DFT results

Zr4Rh5Ir intermetallic (space group C2/m, #12)
functional: r²SCAN
⟨ε2^inter⟩ (800–2500 nm): 42

VPt6Sb (space group P4/mmm)
functional: r²SCAN
⟨ε2^inter⟩ (800–2500 nm): 39

ScZr2InC (space group P4/mmm)
functional: r²SCAN
⟨ε2^inter⟩ (800–2500 nm): 7.4

PtCuAuIn intermetallic (space group I-4m2, #119)
functional: r²SCAN
⟨ε2^inter⟩ (800–2500 nm): 20

HfCoSi2 (hafnium cobalt silicide) (space group Immm, #71)
functional: r²SCAN
⟨ε2^inter⟩ (800–2500 nm): 33

FePd2 (space group Immm)
functional: r²SCAN
⟨ε2^inter⟩ (800–2500 nm): 25

Ni8Zn (space group I4/mmm)
functional: r²SCAN
⟨ε2^inter⟩ (800–2500 nm): 41

Hf2IrB2 (space group P4/mbm)
functional: r²SCAN
⟨ε2^inter⟩ (800–2500 nm): 19

Sc3CoNi2 intermetallic (space group P4/mmm, #123)
functional: r²SCAN
⟨ε2^inter⟩ (800–2500 nm): 16

Ta2VRu intermetallic (space group P4/mmm, #123)
functional: r²SCAN
⟨ε2^inter⟩ (800–2500 nm): 45

La4CSb2 (space group I4/mmm, #139)
functional: r²SCAN+rVV10
⟨ε2^inter⟩ (800–2500 nm): 13

LaScRuGe2 (lanthanum scandium ruthenium germanide) (space group I-4m2, #119)
functional: r²SCAN
⟨ε2^inter⟩ (800–2500 nm): 20